the 180° domain wall on (010) in polar orthorhombic (Pca21) HfO2, with the tetragonal pattern kept and the polar layers shifted by half a cell, strained across the polar axis by 0% along a and +1.5% along b | PBEsol (remark: not checked against measurements) | domain wall formation energy (DWE): 343.2 mJ/m² | DW motion barrier for a uniform one-step displacement of the whole wall, O confined to its cation tetrahedron: 65.0 mJ/m² | cross-wall polarization change (O staying in its cation tetrahedron): 104.4 μC/cm2
the 180° domain wall on (010) in polar orthorhombic (Pca21) ZrO2, with the tetragonal pattern kept and the polar layers shifted by half a cell, strained across the polar axis by 0% along a and +3% along b | HSE06 on r2SCAN+rVV10 geometries (remark: not checked against measurements) | domain wall formation energy (DWE): 202.3 mJ/m² | DW motion barrier for a uniform one-step displacement of the whole wall, O confined to its cation tetrahedron: 62.4 mJ/m²